DFT results

DFT (r2SCAN) predicts that zirconium nickel silicide (ZrNiSi) (Imma) has a resistivity at 300 K of 48 μΩ cm.